{"compound": "Gd₃ZnAlS₇", "space_group": "#173", "system": "temperature: 300", "method": "HSE06", "remark": "without scattering by spins", "lattice thermal conductivity in its best direction at 300 K by the Boltzmann equation in HSE06 [W/(m K)]": 1.19, "mean lattice thermal conductivity with one isotope of each element at 300 K by the Boltzmann equation in HSE06 [W/(m K)]": 0.87, "lattice thermal conductivity along a at 300 K by the Boltzmann equation in HSE06 [W/(m K)]": 0.69, "lattice thermal conductivity along b at 300 K by the Boltzmann equation in HSE06 [W/(m K)]": 0.69, "lattice thermal conductivity along c at 300 K by the Boltzmann equation in HSE06 [W/(m K)]": 1.19}